We ran r2SCAN meta-GGA on LaAgO3 (Pbcm) and found that its volumetric mass density is 6.53 g cm⁻³, its E_hull (compound itself excluded from the hull) is -9 meV atom⁻¹ and its cohesive energy E_c is 5.06 eV atom⁻¹.
When the sodium nickel oxide Na3NiO3 (No. 9) is calculated with r2SCAN meta-GGA, the mean atomic volume is 13.5 Å^3/atom.
When the strontium lanthanum arsenide Sr7LaAs6 (No. 146) is calculated with DFT (PBE), the volumetric mass density is 4.69 g cm⁻³, the E_hull (compound itself excluded from the hull) is 8 meV atom⁻¹, the cohesive energy E_c is 3.56 eV atom⁻¹ and the electronic density of states at the Fermi level N(E_F) is 0.55 per eV per atom.
We ran HSE06 hybrid DFT on RbCdF3 (P4/mbm) and found that its calculated electronic band gap is 5.31 eV.
When the cesium protactinium fluoride Cs2PaF7 (No. 67) is calculated with HSE06 hybrid DFT, the calculated electronic band gap is 6.56 eV.
When the lithium gold oxide LiAuO2 (No. 131) is calculated with r2SCAN meta-GGA, the volumetric mass density is 8.39 g cm⁻³, the E_hull (compound itself excluded from the hull) is -88 meV atom⁻¹ and the cohesive energy E_c is 3.69 eV atom⁻¹.
When C2H4B6O7 (No. 5) is calculated with DFT (PBE), the volumetric mass density is 0.71 g cm⁻³, the E_hull (compound itself excluded from the hull) is 125 meV atom⁻¹ and the cohesive energy E_c is 5.84 eV atom⁻¹.
We ran PBE0 on the rubidium tin fluoride Rb2SnF6 (No. 225) and found that its magnetic moment is 0.00 μ_B/atom.
We ran r2SCAN meta-GGA on the copper manganese iron sulfide Cu2MnFeS4 (No. 1) and found that its mean atomic volume is 18.5 Å^3/atom.
We ran DFT (PBE) on Sr2CuBS4 (No. 70) and found that its ΔH_f is -1.15 eV atom⁻¹.
When the Sr-Pd-Al compound SrPd3Al2 (No. 191) is calculated with r2SCAN meta-GGA, the volumetric mass density is 6.91 g cm⁻³, the cohesive energy E_c is 4.40 eV atom⁻¹ and the electronic density of states at the Fermi level N(E_F) is 0.22 per eV per atom.
When the cesium lithium manganese chloride Cs2LiMnCl6 (No. 12) is calculated with r²SCAN+U+rVV10 (remark: the magnetic order is undecided), the maximum on-site magnetic moment is 3.77 μ_B, the saturation magnetisation μ_0M_s is 0.18 T and the energy of the lowest non-ferromagnetic order relative to the ferromagnetic state is 0.0 meV per magnetic atom.